Calculated properties

AlHMe2 adsorbed on hydroxylated monoclinic HfO2(-111), with 2.3 terminal OH and 2.3 bridging OH per nm², coverage 0.76 per nm², intact by rev-vdW-DF2//r2SCAN+rVV10 (remark: not checked against measurements; counts from the monomer, though the vapour can be largely dimers; a bond of the surface opens) → ΔE<sub>ads</sub> (negative means binding) -2.25 eV
OH-covered Cu<sub>2</sub>O(100) (5.6 bridging OH per nm²), a model for native Cu oxide, reaction O-H* + MoCl5 → O-MoCl4* + HCl at a full inhibitor layer of (dimethylamino)trimethylsilane (bound by SiMe3(NMe2) + H* → SiC3H9* + C2H7N; 2.8 per nm²), less one molecule per cell,, 1.43 nm² cell by HSE06-D3(BJ)//r2SCAN+rVV10 (remark: not checked against measurements; its electronic state is in doubt) → transition-state energy relative to the separated reactants -1.15 eV, surface reaction barrier starting from the adsorbed state 1.01 eV, inhibitor-induced shift in transition-state energy (inhibited minus uninhibited surface, each at its best site) 0.85 eV